Simulation summary

HfZrTi2P2 (I4mm) was studied in PBEsol, where its mean density of states in a window of roughly ±0.2 eV centred on E_F equals 0.502 states/eV per atom, its shear modulus (VRH average) equals 94.91 GPa, its VRH Young's modulus equals 239.3 GPa, its stiffness matrix element C11 equals 250.2 GPa, its stiffness matrix element C12 equals 147.8 GPa and its stiffness matrix element C13 equals 94.68 GPa.

Within r2SCAN, YCuZnAl (R3m) is found to have a mean density of states in a window of roughly ±0.2 eV centred on E_F of 0.499 states/eV per atom, a Fermi-surface average of v_F of 5.318 10⁵ m/s, a polarization-averaged intraband plasma energy of 5.021 eV, a Drude plasma frequency for light polarized in the basal plane of 5.415 eV, a c-axis unscreened plasma energy of 4.119 eV and a directionally averaged resistivity–mean free path product of 13.24 10⁻¹⁶ Ω m².

MnSnAl (P4_2/mmc) (using the MnGaAl cell parameters) was studied in PBEsol+SOC, where its mean density of states in a window of roughly ±0.2 eV centred on E_F equals 0.603 states/eV per atom, its maximum local spin moment equals 1.282 μ_B and its largest magnitude of the atomic orbital moment μ_L equals 0.015 μ_B.

Within LDA, ZrNbGe2Sb2 (P4mm) (-2% equibiaxial strain in (001)) is found to have a mean density of states in a window of roughly ±0.2 eV centred on E_F of 0.268 states/eV per atom, an elastic strain energy of 12.92 meV atom⁻¹ and a mean in-plane normal stress in the tension-positive convention of -5.391 GPa.

Within LDA, WRuCoCu (Pmmm) is found to have a mean density of states in a window of roughly ±0.2 eV centred on E_F of 0.485 states/eV per atom and a Fermi-surface average of v_F of 3.279 10⁵ m/s.

Within SG4, V2CGe (R3m) is found to have a mean density of states in a window of roughly ±0.2 eV centred on E_F of 0.664 states/eV per atom, a Fermi-surface average of v_F of 3.180 10⁵ m/s, a polarization-averaged intraband plasma energy of 4.341 eV, a Drude plasma frequency for light polarized in the basal plane of 4.725 eV, a c-axis unscreened plasma energy of 3.448 eV and a directionally averaged resistivity–mean free path product of 10.78 10⁻¹⁶ Ω m².

WSeTe (C2/m) (-2% equibiaxial strain in (100)) was studied in HSE06+D3(BJ), where its mean density of states in a window of roughly ±0.2 eV centred on E_F equals 0.185 states/eV per atom, its elastic strain energy equals 11.91 meV atom⁻¹ and its mean in-plane normal stress in the tension-positive convention equals -4.588 GPa.

Within LDA, Au4ZnGe2 (P4/mmm) is found to have a mean density of states in a window of roughly ±0.2 eV centred on E_F of 0.222 states/eV per atom.

ZrMoZn4 (F-43m) (+1% equibiaxial strain in (111)) was studied in r2SCAN, where its mean density of states in a window of roughly ±0.2 eV centred on E_F equals 0.422 states/eV per atom, its elastic strain energy equals 2.693 meV atom⁻¹ and its mean in-plane normal stress in the tension-positive convention equals 2.791 GPa.

CuAl3 (P2/c) was studied in LAK, where its mean density of states in a window of roughly ±0.2 eV centred on E_F equals 0.328 states/eV per atom.

SrPtF (R-3m) (on the lattice of BaPtF) was studied in OFR2, where its mean density of states in a window of roughly ±0.2 eV centred on E_F equals 0.436 states/eV per atom.

Within PBEsol, B32 lithium aluminide (+0.75% equibiaxial strain in (110)) is found to have a mean density of states in a window of roughly ±0.2 eV centred on E_F of 0.198 states/eV per atom, a Fermi-surface average of v_F of 5.426 10⁵ m/s, a polarization-averaged intraband plasma energy of 3.049 eV, a directionally averaged resistivity–mean free path product of 31.38 10⁻¹⁶ Ω m², an elastic strain energy of 0.611 meV atom⁻¹ and a mean in-plane normal stress in the tension-positive convention of 0.861 GPa.